DFT results

Crystal	Case	Functional	Remark	Result
N dangling bond (backed by two Si) near the interface of Si3N4 on the polar faces of GaN	3.3 Å into the amorphous Si3N4 from interface 2, the N face, (000-1), of GaN against Si3N4, total charge 0, reaction: N-H → bare N + H on a nearby anion	RPBE	one path at one site in one model; not checked against measurements	energy of the transition state relative to the neutral passivated site alone 1.93 eV; energy of the final state relative to the neutral passivated site alone 1.57 eV
dissociation of adsorbed HCl into adsorbed Cl and H on Al/Rh-terminated RhAl(110)	-	rev-vdW-DF2	this method missed its lab check	activation barrier from the adsorbed reactant 0.06 eV; energy of the transition state relative to the gas-phase reactant -0.19 eV
hydroxylated monoclinic HfO2(-111) surface (2.3 terminal OH/nm², 2.3 bridging OH/nm²)	Cl atom (bonded to Hf of the surface; accepting an H bond from O) of reacted SiMe3Cl (split into C3H9Si (on O) and Cl (on Hf)), surface coverage 0.76 nm⁻²	r2SCAN ΔSCF on r2SCAN+rVV10 geometries	not checked against measurements; other products may be lower	core-level Cl 2p3/2 binding-energy shift (relative to Cl bonded to Si in gaseous SiMe3Cl) -2.11 eV; initial-state part of the Cl 2p3/2 shift (relative to Cl bonded to Si in gaseous SiMe3Cl) -0.56 eV; final-state (screening) part of the Cl 2p3/2 shift (relative to Cl bonded to Si in gaseous SiMe3Cl) -1.55 eV
amorphous SiO2 with 4.1 OH per nm²	reaction O-H* + MoCp2H2 → O-MoH2(C5H5)* + CpH (MoCp2H2 = bis(cyclopentadienyl)dihydridomolybdenum), 1.45 nm² cell, gas at 10 Pa	transition-state theory on optB88-vdW//r2SCAN+rVV10	r2SCAN+rVV10 missed its lab check on sticking probabilities; one patch of a glass that a learned potential made; the adsorbed and transition states count from slightly different forms of the surface; the reference surface relaxed to a lower form; the slab has a lower form; with estimated vibrations	log10 of the rate constant of the reaction from the adsorbed state in s⁻¹ (250 °C) 3.8
the reaction Ti(HN(CH3)2)(N(CH3)2)(NH)* → Ti(N(CH3)2)(NH)* + HN(CH3)2* on N/Ti-terminated TiN(100)	-	RPBE//rev-vdW-DF2	this method puts whole depositions too far uphill	reaction energy (each species adsorbed separately) 0.18 eV
BCl adsorbate on Ir(111)	-	rev-vdW-DF2	this method missed its lab check	formation energy (against BH3(g), HCl(g) and H2(g)) -3.05 eV
a single Ru adatom at a close-packed step of Rh(100)	-	r2SCAN+rVV10	this method missed its lab check on barriers; the program warned about an electronic state; functionals disagree on its spin; the slab's magnetism may be an artefact	hopping barrier on the upper terrace 1.062 eV; hopping barrier along the step's foot 0.789 eV; barrier for descending the step by a hop, from its upper edge 1.447 eV; Ehrlich-Schwoebel barrier by a hop (descent saddle less terrace saddle) 0.563 eV; barrier for descending the step by exchange, from its upper edge 0.929 eV; Ehrlich-Schwoebel barrier by exchange (descent saddle less terrace saddle) 0.046 eV
AlN	N(i), charge +1, spin 1, about Cs symmetry, nucleus: Al with 4 N at 1.86 to 1.90 Å, 4.43 Å from the atom with the most spin, mean of 2 alike	DFT-HSE06	the isotropic part lacks core polarization	principal ²⁷Al hyperfine value (smallest in size) 2.19 MHz; principal ²⁷Al hyperfine value (middle in size) 2.27 MHz; principal ²⁷Al hyperfine value (largest in size) 3.70 MHz
gaseous Si(vinyl)F2	name: difluoro(vinyl)silicon	binary-encounter-Bethe (BEB) theory on Hartree-Fock orbitals with an ωB97M-V threshold	not checked against measurements	total electron-impact ionization cross section at 10 eV 0.146 Å²; total electron-impact ionization cross section at 12 eV 0.429 Å²; total electron-impact ionization cross section at 15 eV 1.09 Å²; total electron-impact ionization cross section at 20 eV 2.45 Å²; total electron-impact ionization cross section at 30 eV 5.22 Å²; total electron-impact ionization cross section at 50 eV 7.84 Å²
bare molybdenum(110)	reaction Mo(CO)6 → Mo(CO)5* + CO* at a full inhibitor layer of butanethiol (bound by BuSH → C4H9S* + ½ H2; 5.9 per nm²), less one molecule per cell,, slab cell with a surface area of 1.54 nm²	optB88-vdW//r2SCAN+rVV10	not checked against measurements; the inhibitors move aside, over an unknown barrier	reaction energy (from the separated reactants to the adsorbed products) -1.23 eV
amorphous InGaZnO4	O atom (bonded to 2 In and 1 Ga; 1.70 Å from the defect) at interstitial H (charge -1; as a hydroxyl; nearest metals Zn at 2.5 Å, Zn at 2.6 Å, In at 2.6 Å, In at 2.8 Å and Ga at 2.9 Å)	DFT-r2SCAN	such values missed their lab check; a learned potential made the glass; metals trap two of the electrons, and in HSE06 such forms are almost never as stable as charge +1; includes a lasting rearrangement of the glass	quadrupole coupling C_Q of ¹⁷O 3.26 MHz; field-gradient asymmetry η 0.44
gaseous Ir(OH)3⁺	doublet, cation of: trihydroxoiridium	ωB97X-D3(BJ)	-	zero-point energy 1.161 eV; lowest harmonic wavenumber 159 cm-1; highest harmonic wavenumber 3725 cm-1